Calculated properties

rhombohedral Hg$_{2}$NiTeO$_{6}$ (space group R-3)
functional: r²SCAN
remark: not the ground state
length of lattice vector a: 5.490 angstrom
c-axis lattice parameter: 13.61 angstrom

Ca-Mg-Rh compound Ca$_{2}$MgRh$_{3}$, thin (10-10)-oriented layer, roughly 10 angstroms thick, using the ordered phase's crystallographic axes, outermost calcium atoms replaced by lanthanum
functional: rev-vdW-DF2
WF: 3.07 eV